Calculated properties

| Crystal | Space group | measured | Functional | Bulk modulus [GPa] |
|---|---|---|---|---|
| Fe3Ni4Al | I4/mmm, No. 139 | - | r2SCAN meta-GGA | 186 |
| MnVO3-II | - | - | r2SCAN+U | 198 |
| Cu2HgSiTeS3 | Cm, No. 8 | - | r2SCAN meta-GGA | 69 |
| double perovskite Ba2MnMoO6 | Fm-3m | - | r2SCAN+U | 133 |
| HgAsP | R3m, No. 160 | - | r2SCAN+rVV10 | 30 |
| CaIn | I4/mmm, No. 139 | - | r2SCAN+rVV10 | 40 |
| Ba2ZnSi2O7 | C2/c | - | r2SCAN meta-GGA | 85 |
| PtAsP | P213, No. 198 | - | r2SCAN meta-GGA | 171 |
| PbY4N3 | P63/mmc, No. 194 | - | r2SCAN meta-GGA | 122 |
| Zn3Ni2Mn4O12 | C2/c, No. 15 | - | r2SCAN+U | 183 |
| ScSe5 | P-1, No. 2 | - | r2SCAN meta-GGA | 18 |
| Ni3Sn-type La3Al | P63/mmc, No. 194 | - | r2SCAN meta-GGA | 39 |
| Li2MnGeO4 | Pmn21 | - | r2SCAN+U | 88 |
| Li2SO4·H2O | P21 | bulk modulus = 31.3 GPa (single crystal, 298 K, Reuss value from measured single-crystal elastic constants) | r2SCAN meta-GGA | 31 |
| Gd2Ge2O7 | P1, No. 1 | - | r2SCAN meta-GGA | 121 |
| BaMgF4 | C2/c, No. 15 | BaMgF4 (orthorhombic, Cmc21): bulk modulus = 60.65 GPa (293 K, adiabatic, Hill average of single-crystal constants, ultrasonic pulse) | r2SCAN meta-GGA | 65 |
| Th2GeN2 | I4/mmm | - | r2SCAN meta-GGA | 64 |
| Ruddlesden–Popper Ca3Mn2O7 | Cmc21, No. 36 | - | r2SCAN meta-GGA | 168 |
| As16S17 | P1 | - | r2SCAN meta-GGA | 6 |
| B2 KBr | - | bulk modulus = 17 GPa (CsCl structure, high-pressure phase, equation-of-state fit extrapolated to zero pressure, high-pressure X-ray diffraction) | r2SCAN meta-GGA | 19 |
| Ag2MgSiSe2S2 | C2 | - | r2SCAN meta-GGA | 57 |
| RbNa(OH)2 | I4/mcm | - | r2SCAN+rVV10 | 32 |
| ordered Mg0.5Cd0.5O | I41/amd, No. 141 | - | r2SCAN meta-GGA | 155 |
| CdIn4Sb4Se | R3m, No. 160 | - | r2SCAN+rVV10 | 46 |
| NiAs-type PtSn | - | - | r2SCAN meta-GGA | 146 |
| CdGa2SnAs4 | I-42m, No. 121 | - | r2SCAN meta-GGA | 63 |
| ilmenite CoTiO3 | - | - | r2SCAN meta-GGA | 197 |
| PbTi2O6 | P-31m, No. 162 | - | r2SCAN meta-GGA | 184 |
| cubic perovskite CaNbO3 | - | - | r2SCAN meta-GGA | 194 |
| Fe2O2(TeO3) | P21/c, No. 14 | - | r2SCAN+U | 102 |
| Ba(SH)2 | P-3m1, No. 164 | - | r2SCAN+rVV10 | 15 |
| ZnNi3B4O10 | P1, No. 1 | - | r2SCAN+U | 147 |